{"formula": "InSb (F-43m) with Te on 6.25% of the Sb sites (9.0×10²⁰ cm⁻³)", "case": "periodic array of neutral dopants, at the undoped r2SCAN+rVV10 lattice, site symmetry -43m", "xc": "r2SCAN meta-GGA", "remark": "not checked against measurements", "avg. NN bond length at the Te atom [Å]": 2.927, "Te displacement from the substitutional site [Å]": 0.00, "mean NN distance dNN of the replaced atom (undoped host) [Å]": 2.824}